Calculated properties

crystal	symmetry	case	theory	result
hexagonal TiRu7	P-6m2	-	SevenNet-0 (machine-learned potential)	frequency of the lowest Γ-point optical mode (negative values denote imaginary frequencies) -26.65 cm^-1
monoclinic Rb2TlInBr4	P2/m	cell parameters taken from K2TlInBr4	GGA-PBEsol	frequency of the lowest Γ-point optical mode (negative values denote imaginary frequencies) 14.08 cm^-1; ⟨ε_∞⟩ 3.833; mean long-wavelength refractive index 1.958